| Crystal | System | Theory | Remark | ZPE-uncorrected reaction energy (electronic energies only) [eV] | ΔG at 200 °C with each gas at 1 bar [eV] | ΔG at 300 °C with each gas at 1 bar [eV] | ΔG at 400 °C with each gas at 1 bar [eV] |
|---|---|---|---|---|---|---|---|
| reaction Pt(acac)2(g) + 4 chd(g) → Pt(s) + 2 Hacac(g) + 4 C6H6(g) + 3 H2(g) | Hacac: acetylacetone (enol), acac: acetylacetonate, chd: 1,3-cyclohexadiene | r²SCAN+rVV10//rev-vdW-DF2 | this method missed its lab check, putting depositions too far uphill | -2.21 | -5.32 | -5.83 | -6.34 |
| the reaction Co(acac)2(g) + 16 H2O(g) → Co(s) + 10 CO2(g) + 23 H2(g) | acac: acetylacetonate | r²SCAN+rVV10//rev-vdW-DF2 | this method missed its lab check, putting depositions too far uphill | 10.87 | -1.79 | -3.56 | -5.39 |
| reaction Cu(hfac)(cod)(g) + 5/2 H2(g) + 4 O2(g) → Cu(s) + cod(g) + 5 CO2(g) + 6 HF(g) | cod: 1,5-cyclooctadiene, hfac: hexafluoroacetylacetonate | optB88-vdW//rev-vdW-DF2 | this method missed its lab check, putting depositions too far uphill | -19.16 | -22.23 | -22.92 | -23.60 |
| balanced reaction W(CO)$_{6}$(g) + 3 H$_{2}$O$_{2}$(g) ⟶ W(s) + 3 H$_{2}$(g) + 6 CO$_{2}$(g) | - | RPBE//rev-vdW-DF2 | this method missed its lab check, putting depositions too far uphill | -10.26 | -13.34 | -13.86 | -14.39 |
| reaction 1/2 [NiCl2]2(g) → Ni(s) + Cl2(g) | - | r²SCAN+rVV10//rev-vdW-DF2 | this method missed its lab check, putting depositions too far uphill | 1.40 | 1.28 | 1.25 | 1.23 |
| the reaction Rh(hfac)(CO)2(g) + AlH3(N(CH3)3)(g) → Rh(s) + AlH2(hfac)(g) + N(CH3)3(g) + 2 CO(g) + 1/2 H2(g) | hfac: hexafluoroacetylacetonate | optB88-vdW//rev-vdW-DF2 | this method missed its lab check, putting depositions too far uphill | 0.23 | -1.63 | -1.98 | -2.33 |